First-principles data

HSE06 gives CaMg₅Sb₄ [#164] a calculated electronic band gap of 0.79 eV.
HSE06 predicts that Tl₂ICl [#6] has a calculated electronic band gap of 2.36 eV.